First-principles data

Ti₂AlN(0001) (P6₃/mmc) on top of 4H SiC(0001)A, fit 2
functional: r2SCAN+rVV10
remark: this method failed a lab check: work of separation
interfacial work of separation: 5.47 J/m^2

Fm-3m CaO(100) on Cmc21 SrBi2Ta2O9(100)
functional: r2SCAN+rVV10
shortest nearest-neighbor distance across the interface: 2.17 Å
interface dipole potential step ΔV: -3.26 eV

interface between Co(0001) and YVO₄(100) (zircon structure)
functional: r2SCAN+rVV10
remark: this method failed a lab check: a work of adhesion's change between two substrates
interfacial work of separation: 0.950 J/m^2
W_ad (capped at 2γ_metal): 0.954 J/m^2
wetting angle: 129 degrees

CaWO₄(101) (I4₁/a)/BiVO₄(111̄) (C2/c) heterojunction, fit 2
functional: r2SCAN+rVV10 with HSE06 band edges
band offset VBM(film) − VBM(substrate): -1.16 eV
band offset CBM(film) − CBM(substrate): 1.28 eV

NaBr(100) (Fm3̄m) on top of ZnTe(110) (F4̄3m)
functional: r2SCAN+rVV10
interfacial work of separation: 0.232 J/m^2
shortest nearest-neighbor distance across the interface: 2.76 Å
interface dipole potential step ΔV: -0.738 eV

tricopper silicide in P6₃/mmc, #194
functional: r²SCAN
average volume per atom: 11.6 Å³ per atom

Fm-3m Au(100) on P4/nmm Ta2Se(001)
functional: r2SCAN+rVV10
interfacial work of separation: 0.873 J/m^2
shortest nearest-neighbor distance across the interface: 2.65 Å
contact potential difference Φ(film) − Φ(substrate): 1.38 eV

monolayer MoSe₂ stacked on monolayer MoTe₂
functional: r2SCAN+rVV10
interfacial binding energy (E_b): 17.3 meV/Å^2
d_interlayer: 3.70 Å
potential step due to the interface dipole: 0.0883 eV

KF(100) (Fm3̄m) on top of Bi₂GeO₅(100) (Cmc2₁)
functional: r2SCAN+rVV10
interfacial work of separation: 0.663 J/m^2
shortest nearest-neighbor distance across the interface: 2.45 Å
interface dipole potential step ΔV: -2.75 eV

Na(110) (Im3̄m) on top of Ar(110) (Fm3̄m)
functional: r2SCAN+rVV10
remark: this method failed a lab check: work of separation
interfacial work of separation: 0.0516 J/m^2

MoSe₂(0001) (P6₃/mmc) on top of BeTe(110) (F4̄3m)
functional: r2SCAN+rVV10
interfacial work of separation: 0.220 J/m^2
shortest nearest-neighbor distance across the interface: 3.66 Å
interface dipole potential step ΔV: 0.120 eV

film of Cu(100) (Fm3̄m) on SrTiO₃(100) (Pm3̄m)
functional: r2SCAN+rVV10 with HSE06 band edges
remark: this method failed a lab check: a barrier's change between two metals on one substrate
φ_Bn: 0.182 eV
φ_Bp: 3.15 eV

interface between Y and Ge(110)
functional: r²SCAN
interface energy E_int: -2.59 J/m^2

Co(110) (Fm3̄m) on top of CuAlO₂(011̄2) (R3̄m)
functional: r2SCAN+rVV10
remark: this method failed a lab check: work of separation
interfacial work of separation: 1.58 J/m^2

KF(100) (Fm3̄m)/Cu₂WS₄(001) (I4̄2m) heterojunction
functional: r2SCAN+rVV10 with HSE06 band edges
band offset VBM(film) − VBM(substrate): -1.95 eV
band offset CBM(film) − CBM(substrate): 4.15 eV

Zn₂Zr₄O in C2/m, #12
functional: r²SCAN
G: 72 GPa
elastic modulus: 182 GPa

interface between LaSi₂ and SiGe(001)
functional: r²SCAN
interface energy E_int: 0.755 J/m^2

Fm-3m Xe(110) on Ia-3 Lu2O3(110)
functional: r2SCAN+rVV10
interfacial work of separation: 0.201 J/m^2
shortest nearest-neighbor distance across the interface: 3.33 Å
interface dipole potential step ΔV: -0.296 eV

CaF₂(110) (Fm3̄m)/AgGaS₂(110) (I4̄2d) heterojunction
functional: r2SCAN+rVV10 with HSE06 band edges
band offset VBM(film) − VBM(substrate): -4.19 eV
band offset CBM(film) − CBM(substrate): 3.04 eV

monolayer MoSSe (Se side down) supported on ZrN(100)
functional: r2SCAN+rVV10 with HSE06 band edges
remark: this method failed a lab check: a barrier's change between two contacts, against spectra
φ_Bn: 0.320 eV
φ_Bp: 1.63 eV

Rh(100) (Fm3̄m) on top of CaS(100) (Fm3̄m)
functional: r2SCAN+rVV10
remark: this method failed a lab check: work of separation
interfacial work of separation: 1.59 J/m^2

RuB₂(110) (Pmmn) on top of MoO₃(100) (Pnma)
functional: r2SCAN+rVV10
remark: this method failed a lab check: work of separation
interfacial work of separation: 1.61 J/m^2

interface between NbSi₂ and InAs(110)
functional: r2SCAN with HSE06 band edges
remark: this method failed a lab check: a barrier's change between two contacts on one III–V crystal; this method failed a lab check: a barrier's change between two nitrides or other such compounds on Si or Ge
φ_Bn: -0.425 eV
φ_Bp: 0.674 eV

In₂Sc₆O in P3̄m1, #164
functional: r²SCAN
G: 55 GPa
elastic modulus: 135 GPa